First-principles data

the gas-phase abstraction reaction of TaCl5 with SiCl3 to give TaCl4 and SiCl4 was studied in PBE0-D3(BJ)//ωB97X-D3(BJ) (remark: the same calculation in ωB97M-V missed its lab check on transition metals' reaction enthalpies; strong spin-orbit coupling is left out), where its enthalpy change from reactants to products at 298 K equals -95.8 kJ/mol. gaseous NbO(OH) (name: hydroxooxoniobium) was studied in ωB97M-V//ωB97X-D3(BJ) (remark: a ground state's spin is unsure; spin-contaminated), where its energy of the optimised anion relative to the vertically formed anion equals -0.13 eV. Within HSE, strontium replacing silicon (Sr_Si) in α-Si3N4 (Wyckoff 6c, CN = 4 (N), d_avg = 1.74 Å) (remark: this charge state isn't settled) is found to have a closest strontium–nitrogen distance, charge state -2 of 2.35 Å and a Sr off-site displacement, q = -2 of 2.23 Å. Within r2SCAN+rVV10, Sb3/MoS2 monolayer, freestanding, with 1 in 16 top S atoms vacant (most stable horizontal arrangement) (remark: the flat form isn't level) is found to have a minimum Sb-Sb interatomic distance in the cluster of 2.72 Å, a minimum distance to surface S atoms of 2.96 Å, a cluster charge by Bader (QTAIM) partitioning of 0.43 e, a cluster net spin magnetic moment from Hirshfeld analysis of 0.0 μB and an adhesion energy of the cluster to the support, without cluster relaxation energy (positive = attractive) of 1.32 eV. Within CCSD(T)//ωB97X-D3(BJ), the gas-phase dissociation BH(NHMe)2 → BH(NHMe) + NHMe (remark: not checked against measurements) is found to have a 0 K bond dissociation energy of 5.23 eV. The reaction H2O(g) → OH* + H* (dissociative adsorption; OH goes to the Ga adatom and H to the N rest atom) at an adatom and the nearest rest atom (bare Ga and bare N) on clean GaN(000-1) with a 2×2 Ga-adatom reconstruction (1.05 nm² surface cell) was studied in RPBE//r2SCAN+rVV10 (remark: not checked against measurements), where its reaction energy from separated reactants to product equals -2.65 eV. A Mo atom (in Cl3MoO; bonded to O and 3 Cl, and to 2 Ru of the surface) of the adsorbed product of the step MoOCl4 → MoOCl3* + Cl* on bare Ru(0001) (coverage 0.99 per nm²) was studied in PBEsol ΔSCF on r2SCAN+rVV10 geometries (remark: not checked against measurements; the product may have lower forms; less sure for a transition metal in a compound), where its Mo 3d5/2 CLS after adding the surface's pre-adsorption work function (ref. Mo bonded to O and 4 Cl in MoOCl4 gas) equals -5.69 eV. The band of the bend of OH bonded to Si (3 modes per cell) at the reacting site before the step O-H* + SiMe3(NMe2) → O-SiMe3* + HNMe2 on 4H-SiC(0001) passivated with one OH group per surface silicon (cell area 1.0 nm²) was studied in rev-vdW-DF2 (remark: not checked against measurements; an idealized termination), where its infrared band strength per cell for out-of-plane polarisation equals 95 km/mol. H_i point defect near the interface of a-Al2O3 on a-InGaZnO4 (0.5 Å from interface 1 in a-InGaZnO4, bonded to 1 O for q = +1 and to 1 Ga + 1 Zn for q = -1) was studied in HSE (remark: one site in one model; a metastable level; this method missed its lab check; includes rebonding), where its vertical charge transition level above the VBM of amorphous InGaZnO4 (charge -1 → 0) equals 0.19 eV, its lattice relaxation energy following the vertical -1 → 0 transition equals 1.66 eV and its configuration coordinate displacement ΔQ for the 0/-1 transition equals 10.0 amu^½ Å. Within DD-RSH-CAM, Fe on Ga's site in alpha-Ga2O3 (R-3c) (remark: the carriers may be the host's own; a charge may not be stable; a further charge may be stable; this method missed its lab check) is found to have a highest stable charge state of 3 e. Within r2SCAN+rVV10, SiH3(NiPr2) adsorbed on bare Ir(111) (coverage 0.98 per nm², intact) (remark: at best metastable, as a reacted form is lower in r2SCAN+rVV10) is found to have a net charge of the adsorbed species by Bader partitioning of 0.05 e and an adsorbate-induced work function change of -0.50 eV. Within DD-r2SCAN, an interstitial hydrogen atom (H_i) in zincblende Si0.5Ge0.5 (atomically ordered alloy, global-minimum geometry for each charge state q) (remark: not checked against measurements) is found to have a relaxation volume ΔV_rel of the -1 charge state, Fermi energy at the valence band edge of 1.7 Å3, a trace of the relaxation volume tensor for q = -1, EF at the CBM of 4.4 Å3, a biaxial strain coefficient of the formation energy ((001) plane, tensile strain positive) in charge state -1, Fermi energy at the valence-band maximum of -12 meV/%, a dE_f/dε for uniaxial stress ∥ [110] (ε > 0 in tension, q = -1, EF = E_VBM, min. over orientations) of -12 meV/% and a formation energy change per unit tensile strain under [110] uniaxial stress, highest value over orientations, q = -1, EF at the valence band maximum of 1 meV/%.